crystal, space group, method, result, lab value
silver mercury tin telluride Ag2HgSnTe4, I-4, r2SCAN+rVV10, crystal density 6.51 g/cm^3; decomposition energy (negative if stable) 16 meV atom⁻¹; E_coh 2.71 eV per atom, -
manganic oxide, Pbca, r2SCAN+U, crystal density 4.94 g/cm^3; decomposition energy (negative if stable) -12 meV atom⁻¹, "density 4.89 g/cm³ (α, 298 K)"
NaAg7Cr8Hf8S32, Fmm2, DFT-r2SCAN, crystal density 5.27 g/cm^3; decomposition energy (negative if stable) 14 meV atom⁻¹; E_coh 4.70 eV per atom, -
cubic zinc telluride, -, r2SCAN+rVV10, crystal density 5.70 g/cm^3; decomposition energy (negative if stable) -363 meV atom⁻¹; E_coh 2.63 eV per atom, "density 5645 kg/m³, or 5.645 g/cm³ (sphalerite), cohesive energy 109 kcal/mol (ZnS type, atomization enthalpy at 298 K, thermochemical cycle)"
sodium scandium sulfide NaSc3S4, R-3m, DFT-r2SCAN, crystal density 3.15 g/cm^3; decomposition energy (negative if stable) 7 meV atom⁻¹; E_coh 5.19 eV per atom; D(EF) 0.41 per eV per atom, -
lead germanide PbGe7, P-43m, DFT-r2SCAN, crystal density 5.96 g/cm^3; decomposition energy (negative if stable) 108 meV atom⁻¹; E_coh 3.64 eV per atom; D(EF) 0.02 per eV per atom, -
spinel Y2CdS4, Fd-3m, DFT-r2SCAN, crystal density 3.91 g/cm^3; decomposition energy (negative if stable) -3 meV atom⁻¹; E_coh 4.97 eV per atom, "density 3.94 g/cm³ (spinel, X-ray density)"
Al2Te5, I4/m, r2SCAN+rVV10, crystal density 5.16 g/cm^3; decomposition energy (negative if stable) -9 meV atom⁻¹; E_coh 3.24 eV per atom, -